Computed values

Cu2Sc2O5 [Pna2_1] by hybrid DFT (HSE06) → calculated band gap 3.53 eV